Calculations on La2Pt2O7 [Fd-3m] with the RPA on formation and cohesion (on r²SCAN's orbitals) yield a RPA formation energy of -2.04 eV atom⁻¹. Calculations on Ag₂CaCd₉(100) [I4₁/amd, #141] with r²SCAN yield an E_surf of 0.77 J/m^2.